Simulation summary

Compound; Space group; System; measured; Functional; Remark; Result
SnO2; Cc; -; -; DFT-HSE06; -; minimum distance from Sn to any other atom 1.922 angstrom
LaPtRhY; Amm2; -; -; DFT-r2SCAN; -; ΔHf -1.07 eV atom⁻¹
AlVO4; C2/m; -; -; MS1; -; cell volume per atom 10.7 Å³/atom
Ca₂Cu₃Y; P4/mmm; -; -; DFT-r2SCAN; -; cell volume per atom 21.7 Å³/atom
wurtzite zinc telluride; -; shear strain of +1.12% between the [11̄00] and [112̄0] directions; "unstrained ZnTe (F-43m): thermal conductivity = 0.18 W/(cm K), or 18 W/(m K) (300 K, lattice part); unstrained ZnTe (cubic, F-43m): thermal conductivity = 18 W/(m K) (300 K)"; PET-OMat-S (machine-learned potential); -; "average lattice thermal conductivity at room temperature 13.24 W/m·K; basal-plane (⊥ c) lattice thermal conductivity at room temperature 13.17 W/m·K; phonon thermal conductivity along the c-axis at room temperature 13.38 W/m·K; mean κ_lat of the monoisotopic crystal at room temperature 13.66 W/m·K"
Mo₄Nb₂TaTi; R3̄m; lattice fixed to that of TiTaW₂Mo₄; -; DFT-HSE06; -; density of states within about 0.2 eV of the Fermi energy 0.741 states/eV per atom
As₄Se₃Te₃; Cm; -2% (100) biaxial strain; -; evGW@r2SCAN; -; calculated minimum direct band gap 0.834 eV
CsLiS₂Zn; I4̄m2; -; -; DFT-r2SCAN; -; calculated minimum direct band gap 3.185 eV
SnZrCl6; R-3; -; -; DFT-HSE06; -; cell volume per atom 29.3 Å³/atom
GeO₄Ti; I4₁/a; -; -; DFT-PBEsol; -; cell volume per atom 9.4 Å³/atom
PtSnTe₄; P2/m; -; -; PET-OMAD-S (machine-learned potential); -; lowest zone-centre optic mode frequency (negative when imaginary) 35.64 cm⁻¹
GeSiC2; R3m; +1% uniaxial strain along [0001]; -; SOGGA11; -; cell volume per atom 11.6 Å³/atom
Al₃GaLa₄; Cm; -; -; MACE-MPA-0 (machine-learned potential); -; ΔHf -0.42 eV atom⁻¹
Al₃AsSb₂; P4̄m2; -; -; r2SCAN+rVV10; doubtful: it includes the strain energy of another functional's geometry; ΔHf -0.32 eV atom⁻¹
Fe₂MnSi; Fm3̄m; shear strain of +1.2% between the [110] and [001] directions; -; DFT-r2SCAN; -; "density of states within about 0.2 eV of the Fermi energy 0.912 states/eV per atom; ⟨vF⟩ 1.551 10⁵ m/s; near-EF spin polarization 99.39 %; largest on-site spin moment 2.840 Bohr magnetons; total energy per atom referenced to zero strain 0.940 meV per atom; shear stress τ 2.350 GPa"
Ba4AuZn; P4/mmm; -; -; DFT-PBEsol; -; ΔHf -0.30 eV atom⁻¹
AlAuSSe; Pma2; -; -; HSE06+D3; -; "crystal density 5.716 g/cm3; mean nearest-neighbour (NN) spacing 2.323 angstrom; length of lattice vector a 6.110 angstrom; cell parameter along the b axis 6.538 angstrom; cell parameter along the c axis 4.872 angstrom; average distance from S to its 3 nearest neighbors 2.294 angstrom"
AsNi₄PSi₂Y₂; Amm2; -; -; PET-OMat-S (machine-learned potential); -; bulk elastic modulus 134 GPa
LaAs2O4I; P4/mmm; -; -; DFT-r2SCAN; -; "crystal density 5.996 g/cm3; mean nearest-neighbour (NN) spacing 2.294 angstrom; length of lattice vector a 3.767 angstrom; cell parameter along the c axis 9.359 angstrom; average distance from the As site to its 4 nearest neighbors 2.068 angstrom"
Sc2RuNi; P4/mmm; at 5 GPa; -; DFT-r2SCAN; -; cell volume per atom 15.4 Å³/atom
Ag₂CsKTe₂; P3̄m1; -; -; DFT-PBEsol; without LO-TO splitting; highest Γ-point phonon frequency 143 cm⁻¹
Br₂ClZr; Ama2; -; -; HSE06+D3(BJ); -; cell volume per atom 28.1 Å³/atom
SiC (carborundum); P4₂/mnm; -1.6% (001) biaxial strain; -; DFT-PBEsol; -; "total energy per atom referenced to zero strain 8.304 meV per atom; ⟨σ∥⟩ (tension positive) -7.569 GPa"
GeLi₂PbTe₄; I4̄2m; -; -; DFT-PBEsol; -; lowest zone-centre optic mode frequency (negative when imaginary) -27.78 cm⁻¹
Al₅P₃Sb₂; R3m; -4.5% (101̄0) biaxial strain; -; PET-OMat-S (machine-learned potential); -; "total energy per atom referenced to zero strain 40.28 meV per atom; ⟨σ∥⟩ (tension positive) -5.975 GPa"
Ge₂STe₃; Cm; +1.6% biaxial strain parallel to (001), zero out-of-plane strain; -; HISS; doubtful: a control may not isolate what it is meant to, or may not be quite as described; calculated energy gap 1.04 eV
CdIn₂O₆Zn₂; R3m; +1.5% (112̄0) biaxial strain; -; DFT-HSE06; -; lowest zone-centre optic mode frequency (negative when imaginary) 46.39 cm⁻¹
BiSTeTl; R3m; lattice fixed to that of KBiSTe; -; rSCAN; -; calculated minimum direct band gap 0.810 eV
HgP₂; P6₃/mmc; -; -; HISS+SOC; doubtful: it relaxed to a cell whose proportions differ from the given one's by over 8%; cell volume per atom 23.4 Å³/atom
AsBeRb; P6̄m2; -; -; WC; -; calculated minimum direct band gap 0.507 eV
Hg₂SSe₃Te₂; Cm; +1.5% (001) biaxial strain; -; HSE06+D3(BJ); -; "calculated minimum direct band gap 1.036 eV; total energy per atom referenced to zero strain 4.122 meV per atom; ⟨σ∥⟩ (tension positive) 1.678 GPa"
AlAs₂B₅P₄; P3m1; -; -; DFT (LDA); -; density of states within about 0.4 eV of the Fermi energy 0.079 states/eV per atom